Calculated properties

| crystal | system | functional | remark | thermodynamically stable charge state for E_F at the Si₀.₇₅Ge₀.₂₅ valence band maximum [e] | stable defect charge state at E_F = E_C of Si₀.₇₅Ge₀.₂₅ [e] |
|---|---|---|---|---|---|
| H_i near the SiO₂/Si-strained Si₀.₇₅Ge₀.₂₅(110) interface | 0.1 Å into the Si0.75Ge0.25 from interface 2, bonded to 1 O at charge +1, bonded to 1 Si at charge -1 | TASK | one site in one model; shallow levels aren't counted; its depth differs with its charge | 1 | -1 |
| Ge vacancy near the interface of coherently strained Si₀.₇₅Ge₀.₂₅ on a Si(001) substrate | interface 1, 0.7 Å into Si₀.₇₅Ge₀.₂₅, 4×Si coordination | TASK | one site in one model; shallow levels aren't counted; the defect moves or rebonds away from this site; a nearby site is lower; a lower state of another sort isn't counted | 0.00 | -2 |